Calculated properties

Calculations on the reaction AsH3(g) → AsH2* + H* (dissociative adsorption; AsH2 goes to the Al atom and H to the Sb atom) at two bonded surface atoms (bare Al and bare Sb) on clean AlSb (110) (A = 1.61 nm² per surface cell) with HSE06-D3(BJ)//r2SCAN+rVV10 (remark: not checked against measurements) yield a precursor-state adsorption energy before reaction (negative = bound) of -1.00 eV, a ΔE_rxn from the separated reactants to the product of -0.51 eV and an E_rxn at the most stable site found (product vs. separated reactants) of -0.95 eV.